[r²SCAN] Y2Pd2O5 (yttrium palladium oxide) (space group P4_2/m), calculated at 600 K: frequency at 50% cumulative lattice thermal conductivity = 61 cm^-1, frequency at 90% cumulative lattice thermal conductivity = 202 cm^-1
[r²SCAN+rVV10] Pa2N3Cl (space group C2/m), calculated at 300 K: frequency at 50% cumulative lattice thermal conductivity = 47 cm^-1, frequency at 90% cumulative lattice thermal conductivity = 187 cm^-1
[r²SCAN] yavapaiite-type BaGe(PO4)2 (space group C2/m), at 300 K: frequency at 50% cumulative lattice thermal conductivity = 85 cm^-1, frequency at 90% cumulative lattice thermal conductivity = 326 cm^-1
[r²SCAN] Ti2Ni2AlSb (titanium nickel aluminum antimonide) (space group I-42d), calculated at 600 K: frequency at 50% cumulative lattice thermal conductivity = 70 cm^-1, frequency at 90% cumulative lattice thermal conductivity = 177 cm^-1
[r²SCAN] Ga2S3 (space group Imm2), at 600 K: frequency at 50% cumulative lattice thermal conductivity = 54 cm^-1, frequency at 90% cumulative lattice thermal conductivity = 120 cm^-1
[r²SCAN] PdSi4P4 (space group P1), calculated at 600 K: frequency at 50% cumulative lattice thermal conductivity = 61 cm^-1, frequency at 90% cumulative lattice thermal conductivity = 137 cm^-1
[r²SCAN+rVV10] SrMg2BiSb (space group P3m1), at 300 K: frequency at 50% cumulative lattice thermal conductivity = 47 cm^-1, frequency at 90% cumulative lattice thermal conductivity = 88 cm^-1
[r²SCAN] Na2Mg2AsP (space group P4mm), calculated at 300 K: frequency at 50% cumulative lattice thermal conductivity = 54 cm^-1, frequency at 90% cumulative lattice thermal conductivity = 269 cm^-1
[r²SCAN] alpha-Bi2Mo3O12, calculated at 300 K: frequency at 50% cumulative lattice thermal conductivity = 37 cm^-1, frequency at 90% cumulative lattice thermal conductivity = 562 cm^-1
[r²SCAN+rVV10] Sr2SbH (space group P4/nmm), at 300 K: frequency at 50% cumulative lattice thermal conductivity = 68 cm^-1, frequency at 90% cumulative lattice thermal conductivity = 123 cm^-1
[r²SCAN+rVV10] Bi3SbTe6 (space group R-3m), calculated at 300 K: frequency at 50% cumulative lattice thermal conductivity = 21 cm^-1, frequency at 90% cumulative lattice thermal conductivity = 60 cm^-1
[r²SCAN] Ca5P8 (calcium phosphide) (space group C2/m), calculated at 300 K: frequency at 50% cumulative lattice thermal conductivity = 72 cm^-1, frequency at 90% cumulative lattice thermal conductivity = 181 cm^-1